According to LDA, Bi2SiN2O2 (space group P-3m1) (constrained to the Bi2CN2O2 lattice) (remark: doubtful: the gap is so narrow that the bands may be inverted) has an electron band mass of 0.55 mₑ.
According to PBEsol, CsBiSSe (space group R3m) (+1.6% (0001) biaxial strain) has a volume per atom of 32 Å³/atom.
At the PBEsol level, MgNi2O3 (space group C2/c) (remark: not the ground state) shows a calculated band gap of 0.0 eV.
According to r2SCAN, FeCoPd6 (space group P4/mmm) (-2.25% (001) biaxial strain) has a magnetic moment per atom of 0.9 μ_B/atom.
According to PBEsol, LaMnCuP2 (space group F222) has a magnetic moment per atom of 0.3 μ_B/atom.
At the r2SCAN level, PdPt2NiGe2 (space group P3m1) (at 4.5 GPa) shows a volume per atom of 15 Å³/atom.
At the r2SCAN level, PbCdSe2 (space group C2/m) shows an electron band mass of 0.15 mₑ.
According to TPSS, AsSe2 (space group C2/m) has a calculated minimum vertical band gap of 1.098 eV.